Calculated properties

According to PBEsol, SnCuScS3 in P21/m has an average volume per atom of 18.8 A^3/atom. At the CHGNet 0.3.0 (machine-learned potential) level, A15 SnMo3 (-3% (001) biaxial strain) shows an average volume per atom of 16.4 A^3/atom. According to r2SCAN+rVV10, Sn2Se3S in C2 (remark: doubtful: it relaxed to a cell whose proportions differ from the given one's by over 8%) has an average volume per atom of 29.7 A^3/atom. At the optPBE-vdW level, Na4H4TeSSe2 in Cm shows an average volume per atom of 20.6 A^3/atom. At the r2SCAN level, In5LiCa in P4/mmm shows an average volume per atom of 24.6 A^3/atom. At the PET-OMAD-S (machine-learned potential) level, CuAg2Mg in I4/mmm (+2.4% (110) biaxial strain) shows an average volume per atom of 16.1 A^3/atom. According to HSE06, SiGe7 in P-4m2 (-1% uniaxial strain along [110]) has an average volume per atom of 22.4 A^3/atom. At the r2SCAN level, Mo4W2C5Si in P3m1 shows an average volume per atom of 11.1 A^3/atom.